Simulation summary

Q: What does hybrid DFT (HSE06) give for rhombohedral WTi<sub>5</sub> in R32 (on the lattice of WAl5)?
A: The average DOS within approximately ±0.2 eV of the Fermi level is 0.839 states/eV per atom.

Task: estimate the SCAN+rVV10 result for monoclinic CdIn<sub>2</sub>Se<sub>2</sub>Te<sub>2</sub> in C2.
Answer: formation enthalpy -0.5 eV/atom

Q: What does PET-MAD-S 1.6 (machine-learned potential) give for beta-MoGe<sub>2</sub> in I4/mmm (+3% shear strain between [001] and [100]) (remark: without LO-TO splitting)?
A: The highest phonon wavenumber at q = 0 (without LO–TO splitting) is 253 1/cm.

Task: estimate the DFT (r2SCAN) result for SrCaBi3 in C2/c.
Answer: K<sub>0</sub> 39 GPa

Task: estimate the WC result for cubic Au<sub>2</sub>In in Fd-3m.
Answer: K<sub>0</sub> 118 GPa

Task: estimate the DFT (r2SCAN) result for orthorhombic Zr<sub>2</sub>VGaN in Cmc2<sub>1</sub>.
Answer: average DOS within approximately ±0.4 eV of the Fermi level 0.558 states/eV per atom, highest phonon frequency at q = 0 for the cell used in the calculation 572.7 1/cm and alloy formation enthalpy from the Cmcm parent compounds Zr<sub>3</sub>GaN and V<sub>3</sub>GaN 95.24 meV per atom

Task: estimate the DFT (LDA) result for cubic RhAsSe in P2<sub>1</sub>3.
Answer: average volume per atom 17 Å^3/atom

Task: estimate the DFT-PBEsol result for hexagonal AgCuSi in P-6m2.
Answer: average DOS within approximately ±0.2 eV of the Fermi level 0.282 states/eV per atom, average band velocity magnitude at E<sub>F</sub> 8.108 10⁵ m/s, G<sub>VRH</sub> 13.92 GPa, isotropic Young's modulus in the Voigt–Reuss–Hill (VRH) scheme 40.28 GPa, single-crystal elastic constant C11 202.2 GPa and single-crystal elastic constant C12 118.9 GPa